First-principles data

clean TiC(100) with adsorbed PH<sub>3</sub>, associative (non-dissociative) adsorption at 0.82 nm⁻² by vdW-DF2 (remark: at best metastable, as a reacted form is lower in r2SCAN+rVV10) => shortest adsorbate–surface P–Ti distance 2.76 Å